{"compound": "PrFe2Si2", "space_group": "#139", "system": "(101)-oriented surface, 7.3 Å thick layer", "method": "MS0", "remark": "doubtful: it includes the strain energy of another functional's geometry", "surface energy γ [J/m²]": 1.70}
{"compound": "CdSe", "space_group": "#59", "system": "(100)-oriented surface, 6.5 Å thick layer", "method": "PBEsol", "conduction band minimum below the vacuum level [eV]": 4.28, "experimental value": "CdSe (hexagonal, P63mc): electron affinity = 4.95 eV"}
{"compound": "Hf5Ti3Mo6", "space_group": "#6", "method": "HSE06", "average DOS within approximately ±0.4 eV of the Fermi level [states/eV per atom]": 0.889}
{"compound": "SrPd2P4", "space_group": "I4/mmm", "system": "(100) surface, 13.8 Å film", "method": "PBEsol", "remark": "doubtful", "work function [eV]": 4.33}
{"compound": "Sr2In3", "space_group": "Fdd2", "method": "PBEsol", "remark": "without LO-TO splitting", "highest phonon wavenumber at q = 0 (without LO–TO splitting) [cm⁻¹]": 149}
{"compound": "K3Au3As2", "space_group": "#166", "method": "PBEsol+D3", "electron effective mass [m_0]": 0.13}
{"compound": "La3PdIn11", "space_group": "P4/mmm", "method": "BEEF-vdW", "average DOS within approximately ±0.4 eV of the Fermi level [states/eV per atom]": 0.517}
{"compound": "anti-NiAs-type NbN", "system": "copper dopant on a niobium site, site fraction 1/18", "method": "PBEsol", "ΔE_sub [eV]": 3.55}
{"compound": "Hf2Ni12P7", "space_group": "#174", "system": "tantalum dopant on a hafnium site (15-fold site), site fraction 1/4", "method": "r2SCAN-L", "average DOS within approximately ±0.4 eV of the Fermi level [states/eV per atom]": 0.468}
{"compound": "Cs3KAu2P2", "space_group": "#6", "system": "neutral vacancy on the gold sublattice, 32-site supercell", "method": "PBEsol", "remark": "doubtful: the moment doesn't fit the electron count, so bands are partly filled on this k-mesh", "net spin magnetisation per cell [μ_B]": 0.744, "largest local spin magnetic moment μ_spin [μ_B]": 0.126}
{"compound": "Cr3Si-type Mo3Sn", "system": "manganese dopant on a molybdenum site, site fraction 1/24", "method": "r²SCAN", "ΔE_sub [eV]": 0.31}
{"compound": "CrCo4Rh4", "space_group": "Cm", "method": "MACE-MPA-0 (machine-learned potential)", "Hill-averaged shear modulus GH [GPa]": 116.2, "VRH Young's modulus [GPa]": 295.5, "Γ-point frequency of the computational cell's topmost phonon branch [cm⁻¹]": 216.3, "ΔE_mix vs. I4/mmm CrRh8 and I4/mmm CrCo8 [meV/atom]": 49.24, "Poisson's ratio (Voigt–Reuss–Hill average)": 0.271, "polycrystalline P-wave velocity [km/s]": 6.030}